Simulation summary

Compound & Symmetry & Case & Theory & Lowest optical phonon at the zone centre (negative if imaginary) [cm⁻¹] \\
\hline
Pt2Hg3Sn & R3m, no. 160 & - & PET-MAD-S 1.6 (machine-learned potential) & 33.55 \\
Cd2AsCl & P3m1, no. 156 & -2.4% isotropic strain within the (0001) plane & PBE & 29.94 \\